Simulation summary

With LDA, we obtain for Mn3WP2As2 in #6 a theoretical band-gap energy of 0.00 eV.
With r2SCAN, we obtain for Al2B3Sb5 in #160 an average volume per atom of 22.5 Å^3/atom.
With PBEsol, we obtain for FeNiO2 in #12 (remark: doubtful) an electronic density of states near the Fermi level (within about 0.4 eV) of 0.736 states/eV per atom.
Calculations on B20 iron monosilicide (under uniaxial strain of -4.5% in the [111] direction) with r2SCAN yield a min. optical phonon freq. at Γ (imag. as negative) of 234.1 cm-1.
When SrCoO3 (cubic perovskite, Pm-3m) is measured, the ordered moment is 2.5 μB (single crystal, for Co, high-pressure synthesis). With PBEsol, we obtain for cubic perovskite strontium cobaltate (-3% biaxial (001) strain at constant perpendicular cell length) an electronic density of states near the Fermi level (within about 0.2 eV) of 0.630 states/eV per atom, a spin polarisation in the vicinity of the Fermi level of -75.83 %, a maximum spin magnetic moment on a single atom of 1.795 Bohr magnetons, a strain energy of 26.08 meV per atom and a ⟨σ_∥⟩ (tension positive) of -13.83 GPa.
Calculations on Cd2HgZnS4 in #156 ((0001) in-plane biaxial strain of -1.6%) with r2SCAN yield a lattice strain perpendicular to the (0001) planes of 1.336 %.
With r2SCAN+SOC, we obtain for an atomically thin sheet of ZrS2 (zirconium disulphide) an electron affinity (EA) of 5.23 eV.
With MACE-MPA-0 (machine-learned potential), we obtain for Al3P2Sb in P3m1 an arithmetic mean of the Voigt and Reuss shear moduli of 34.25 GPa, a VRH Young's modulus of 89.67 GPa, an elastic stiffness c11 of 129.2 GPa, an elastic stiffness c12 of 53.88 GPa, an elastic stiffness c13 of 48.50 GPa and an elastic stiffness c33 of 143.8 GPa.
With rSCAN, we obtain for zinc-blende indium mononitride ((001) in-plane biaxial strain of -2.4%) a strain energy of 8.425 meV per atom and a ⟨σ_∥⟩ (tension positive) of -3.700 GPa.
Calculations on AgNO2 in Imm2 (+1.2% uniaxial strain along [100]) with HSE06@PBE yield a theoretical minimum direct band gap of 3.333 eV.
With r2SCAN, we obtain for C36 TaCo2 a magnetization M of 0.90 μ_B/atom.
Calculations on In2GaAlS6 in #8 with SevenNet-0 (machine-learned potential) (remark: without LO-TO splitting) yield a highest phonon wavenumber at q = 0 (without LO–TO splitting) of 383 cm-1.
With GW (G0W0 from PBE), we obtain for MoSTe in R3m (+2% uniaxial strain along [1-100]) a theoretical band-gap energy of 0.74 eV.
Calculations on YInNi2O6 in #146 with PBEsol yield a maximum spin magnetic moment on a single atom of 0.360 Bohr magnetons.
Calculations on LiFe2ZnAs2 in #99 (under uniaxial strain of +1% in the [001] direction) with SCAN yield an electronic density of states near the Fermi level (within about 0.2 eV) of 0.490 states/eV per atom.
Calculations on VHf2S3Se3 in #156 with PBEsol (remark: doubtful) yield an electronic density of states near the Fermi level (within about 0.2 eV) of 0.228 states/eV per atom and a spin polarisation in the vicinity of the Fermi level of 60.99 %.